DFT results

With optB88-vdW//rev-vdW-DF2, we obtain for the surface reaction CH3NCCH2_ads → CH3NCCH_ads + H_ads on single-crystal Ru(10-11) (remark: the same calculation in rev-vdW-DF2 missed its lab check) an intrinsic activation energy of the surface step, from the adsorbed reactant of 0.56 eV and a transition-state energy referenced to the vapour-phase reactant of -2.84 eV.

With DFT-r2SCAN, we obtain for a hydrogen–vacancy defect pair (H_i–V_Sn) in cassiterite (SnO2) (q = -3) a net Bader charge of one oxygen atom located 1.5 Å from the centre of the defect of -1.33 e, an O Bader charge averaged over 3 atoms located 2.2 Å from the center of the defect of -1.21 e, a net Bader charge of one oxygen atom located 2.3 Å from the centre of the defect of -1.25 e, a net Bader charge of one oxygen atom located 2.8 Å from the centre of the defect of -1.25 e, a net Bader charge of one tin atom located 2.8 Å from the centre of the defect of 2.57 e and a net Bader charge of one tin atom located 3.2 Å from the centre of the defect of 2.57 e.

Calculations on off-center F on Al's site in Al3Zr (space group No. 139) (Al site (4c) in the ZrAl3-type structure) with RPBE + defect scattering theory (remark: not checked against measurements) yield a Δρ0,avg/c in the dilute limit of 38.8 μΩ cm per at.%.

Calculations on a near-interface N dangling bond back-bonded to two Ga and one Al for Si3N4 on polar Al0.25Ga0.75N faces (Si3N4/N-polar Al0.25Ga0.75N(000-1) interface 2, 1.1 Å away on the Al0.25Ga0.75N side, EF = EV(Al0.25Ga0.75N), relative to H2 molecules) with DFT-r2SCAN (remark: one site in one model; not checked against measurements) yield a formation energy of the defect in charge state 0 relative to the same site passivated by hydrogen of 2.47 eV and a formation energy of the defect in charge state -1 relative to the same site passivated by hydrogen of 3.49 eV.

With r2SCAN-D4/SMD//B3LYP-D4, we obtain for the aqueous reaction of the HF2⁻ ion with B(OH)F-OSi(OH)3 (a model cluster for borosilicate glass) that breaks the B–O bond (explicit solvation by 3 further H2O, 1 mol dm⁻³ etchant, by an associative mechanism) (remark: this method missed its lab check; the change with temperature is unreliable) a log10 of the Eyring rate constant per bond (s⁻¹) at 80 °C and 1 M etchant of 5.0.

With r2SCAN-D4//PBE0-D3(BJ), we obtain for the gas-phase reaction Cd(NEt2)2 → CdH(NEt2) + EtN=CHMe (remark: not checked against measurements) a ΔrH(298 K) of 57.2 kJ/mol.

Calculations on dissociative electron attachment to gas-phase MoSF3 yielding MoF3⁻ + S with CCSD(T)//ωB97X-D3(BJ) (remark: not checked against measurements; a large triples correction; a ground state's spin is unsure) yield a thermochemical threshold at 0 K of 2.59 eV.

Calculations on Al adatom layer on the (111) face of iridium (lateral cell area: 1.03 nm²) with RPBE//rev-vdW-DF2 (remark: not checked against measurements) yield an average formation energy per adsorbate with respect to solid Al, 13.6 adsorbates/nm² of -0.93 eV and an average formation energy per adsorbate with respect to solid Al, 15.5 adsorbates/nm² of -0.84 eV.

With LAK on r2SCAN geometries, we obtain for an O atom (bonded to 4 In at 2.02 to 2.36 Å) in a-In2O3 (undefected host, quenched structure no. 4) (remark: such values missed their lab check; a learned potential made the glass) an electric quadrupole coupling constant C_Q of the O-17 nucleus of 1.71 MHz.

With DFT-PBEsol, we obtain for RuAl (space group No. 221) (tensile loading in the [110] direction, uniaxial stress state) (remark: past the first instability in r2SCAN) a σ_true (tension, ε = 32.5%) of 37.1 GPa.

Calculations on MoCl5 adsorbed on Co(0001) (clean surface) (slab cell with a surface area of 0.84 nm²) with optB88-vdW//r2SCAN+rVV10 (remark: not checked against measurements; the adsorbed molecule has a nearly broken bond) yield a molecular ΔE_ads (negative for binding) of -3.90 eV.

With PW6B95-D3(BJ)//ωB97X-D3(BJ), we obtain for the gas-phase ligand exchange MoO2Cl2 + Si2H6 → MoH(O)2Cl + SiH3SiH2Cl (remark: not checked against measurements) an enthalpy of the singlet transition state relative to the separated reactants at 298 K of 102.5 kJ/mol.

Calculations on the gas-phase dissociative ionization e⁻ + InCl3(NCMe) → InCl3⁺ + MeCN + 2 e⁻ (NCMe: acetonitrile) with B2GP-PLYP-D3(BJ)//ωB97X-D3(BJ) (remark: not checked against measurements) yield a thermochemical threshold at 0 K of 11.98 eV.

With optB88-vdW//rev-vdW-DF2, we obtain for the reaction Ti(CH3CH(CH3)O)4* → Ti(CH3CH(CH3)O)3* + CH3CH(CH3)O* on Si-terminated C49-TiSi2(021) (axes a < c < b) (remark: this method puts whole depositions too far uphill) a reaction energy E_rxn, non-interacting separate adsorbates of -0.66 eV.

With transition-state theory on rev-vdW-DF2 with r2SCAN+rVV10's prefactor, we obtain for a single Mo adatom on bare NiSi(010), in the setting Pnma, whose b is the shortest axis (remark: the same calculation in r2SCAN+rVV10 missed its lab check on barriers; the thin slab distorts; the surface is metastable, as it has a lower form) a Γ_hop per path in the easiest direction at 25 °C of 9.1e-23 s⁻¹, a Γ_hop per path in the easiest direction at 100 °C of 9.5e-16 s⁻¹, a Γ_hop per path in the easiest direction at 250 °C of 9.6e-08 s⁻¹ and a Γ_hop per path in the easiest direction at 400 °C of 0.0026 s⁻¹.

Calculations on the P21/c monoclinic phase of Hf0.5Zr0.5O2 with Sc dopants at 12.5% of cation sites and charge-neutralizing O vacancies at 3.12% of sites (zero pressure, one Hf14Zr14Sc4O62 SQS) with DFT-r2SCAN (remark: not checked against measurements) yield an average high-frequency dielectric constant ε∞ of 4.60.

Calculations on bis(ethylcyclopentadienyl)ruthenium adsorbed on a full inhibitor layer of (dimethylamino)trimethylsilane (bound by SiMe3(NMe2) + H* → SiC3H9* + C2H7N; 2.5 per nm²), less one molecule per cell, on model Ru native oxide: disordered RuO2 overlayer on Ru(0001), 3.8 OH per nm² (slab cell with a surface area of 1.57 nm²) with optB88-vdW//r2SCAN+rVV10 (remark: not checked against measurements; its electronic state is in doubt; one patch of a glass that a learned potential made) yield a molecular ΔE_ads (negative for binding) of -1.09 eV.

Calculations on aluminum-site lithium in AlN (-2 charge state, 1 × 10²⁰ defects per cm³, excluding phonon scattering by free carriers) with r2SCAN + T-matrix and Boltzmann transport (remark: this method missed its lab check on dopants that give free carriers; the defect's scattering is probably a little low) yield a mean phonon scattering rate at 2 THz due solely to defect-induced IFC changes of 0.25 ns⁻¹, a mean phonon scattering rate at 3 THz due solely to defect-induced IFC changes of 1.4 ns⁻¹, a mean phonon scattering rate at 4 THz due solely to defect-induced IFC changes of 5.0 ns⁻¹, a mean phonon scattering rate at 6 THz due solely to defect-induced IFC changes of 100 ns⁻¹, a mean phonon scattering rate at 8 THz due solely to defect-induced IFC changes of 130 ns⁻¹ and a mean phonon scattering rate at 12 THz due solely to defect-induced IFC changes of 150 ns⁻¹.

Calculations on the reaction [TiF4(H2O)2]⁻ + F⁻ ⇌ [TiF5(H2O)]²⁻ + H2O in aqueous solution with r2SCAN-D4/SMD//B3LYP-D4 with 12 explicit outer waters (remark: the same calculation in ωB97M-V/SMD missed its lab check; the method's mean absolute error on like measurements is 1.9 log units) yield a decadic logarithm of the complexation constant at 25 °C of -2.1.

Calculations on the reaction As(OH)2(g) → As(OH)(g) + OH(g) with r2SCAN-D4//ωB97X-D3(BJ) (remark: not checked against measurements) yield a dissociation energy at 0 K of 3.48 eV.

With ωB97M-V/SMD//B3LYP-D4, we obtain for the fourth transition state in the aqueous cleavage of the Si-H bond of Si(GeH3)F2-H (a cluster model of SiGe) by F⁻ (3 further explicit waters, etchant at 1 mol/L, associative path; at this point: Si-H breaks and 3 H transfers) a WBI(Si–H_leaving) of 0.45, a central Si atomic charge (IAO) of 1.59 e and a leaving H atom charge (IAO) of -0.30 e.

With ωB97M-V/SMD//B3LYP-D4, we obtain for the first transition state in the aqueous cleavage of the Si-N bond of Si(NHSiH3)2(OH)-NHSiH3 (a cluster model of silicon nitride) by HF with H3PO4 (3 further explicit waters, etchant at 1 mol/L, its parts already together, associative path; at this point: Si-O forms) a WBI(Si–N_leaving) of 0.81, a central Si atomic charge (IAO) of 1.76 e, a leaving N atom charge (IAO) of -1.17 e and a Si-O Wiberg bond order (forming bond) of 0.20.

With r2SCAN+rVV10, we obtain for Zn-doped polar orthorhombic ZrO2 (Pca2₁) with Zn on 3.12% of cation sites and charge-compensating vacancies on 1.56% of O sites ((111) growth plane, -2% biaxial strain, disorder represented by a single quasi-random Zr31ZnO63 supercell) (remark: not checked against measurements) a theoretical band-gap energy (counting any defect levels) of 3.87 eV.

With DD-PBE0, we obtain for a substitutional nitrogen impurity (N_O) in amorphous In-Ga-Zn-O of composition In:Ga:Zn = 2:2:1 (site mean) (remark: a learned potential made the glass; not checked against measurements, and a related check on crystals missed; a single hole may be bound too weakly) a defect correlation energy U_eff of 0.25 eV.

With r2SCAN with spin–orbit coupling + Boltzmann transport with a constant mean free path, we obtain for Nb4CoSi (space group P4/mcc) (r2SCAN structure) (remark: the same calculation in r2SCAN missed its lab check) an apparent charge-carrier density from the modulus of the mean Hall constant at 295 K of 3.02 ×10²² cm⁻³ and a Hall-effect mobility at 295 K per nm of carrier mean free path of 1.24 cm² V⁻¹ s⁻¹.

With CCSD(T)//ωB97X-D3(BJ), we obtain for the gas-phase dissociative ionization e⁻ + CrO → Cr + O⁺ + 2 e⁻ (remark: not checked against measurements; some of this molecule's thresholds have a large triples correction) a thermochemical threshold at 0 K of 18.08 eV.

Calculations on rock salt Al0.67Sc0.33N with Y on 12.5% of the cation sites (stress-free, one quasi-random Al26Sc16Y6N48 cell) with DFT-r2SCAN (remark: the same calculation in r2SCAN+rVV10 missed its lab check) yield a ΔE vs. wurtzite (B4) of 175.5 meV per formula unit.

With r2SCAN+rVV10, we obtain for the band of the antisymmetric deformation of CH3 bonded to Si (2 modes per cell) at the reacting site after the step N-H* + SiMe2(NMe2)2 → N-SiMe(NMe2)2* + CH4 on β-Si3N4(0001) (NH2: 6.0 nm⁻², NH: 6.0 nm⁻²) (A_cell = 1.5 nm²) (remark: such values missed their lab check in r2SCAN+rVV10; the product may have lower forms) an intensity-weighted centroid of the harmonic frequencies of 1453 cm⁻¹ and a harmonic band position after H → D exchange of 1049 cm⁻¹.

With scalar-relativistic LDA, we obtain for an isolated neutral Al–Br atom pair (zero of energy at infinitely separated atoms, lowest electronic state obtained) (remark: not checked against measurements) an interatomic potential energy U(r) at r = 0.5 Å of 931.9 eV, an interatomic potential energy U(r) at r = 0.6 Å of 536.2 eV, an interatomic potential energy U(r) at r = 0.7 Å of 311.3 eV, an interatomic potential energy U(r) at r = 0.8 Å of 190.2 eV, an interatomic potential energy U(r) at r = 0.9 Å of 122.5 eV and an interatomic potential energy U(r) at r = 1 Å of 81.67 eV.

With rev-vdW-DF2, we obtain for the reaction Ti(C6H6)* → Ti(cyclo[CCHCHCHCHCH])* + H* on Al-terminated Al3Ti(110) (remark: this method missed its lab check) an intrinsic activation energy of the surface step, from the adsorbed reactant of 1.77 eV.

With HSE06 (relaxed in HSE06), we obtain for V_O in amorphous In-Ga-Zn-O (In:Ga:Zn = 2:3:1 at. ratio) (174-atom model no. 7) (remark: a learned potential made the glass; not checked against measurements; a lower path may be missing) a long-range diffusion barrier relative to the most stable site, q = +2 of 1.70 eV.

With PBEsol on HSE06 geometries, we obtain for a vacancy–oxygen defect pair (V_C–O_C) in 4H-SiC (4H polytype, charge +1, spin 1/2, on the hexagonal site of C and the quasi-cubic site of C, about Cs symmetry, nucleus: O with 3 Si at 1.84 to 1.85 Å, part of the defect, 3.71 Å from the atom with the most spin) an isotropic hyperfine parameter a for ¹⁷O of 2.38 MHz, an electron–nuclear dipolar coupling constant T for ¹⁷O (A∥ = A_iso + 2T) of 0.12 MHz, a CQ(¹⁷O) of 5.98 MHz and a net unpaired spin inside the atomic Voronoi polyhedron of -0.002 electrons.